Rh$_{3}$Ag$_{2}$Sb in P$\bar{3}$m1, -2.4% (0001) biaxial strain by DFT (r2SCAN) (remark: without LO-TO splitting) -> highest Γ-point phonon frequency 234 cm⁻¹
Cd3GeN in Pm-3m by DFT (PBEsol) (remark: without LO-TO splitting) -> highest Γ-point phonon frequency 387 cm⁻¹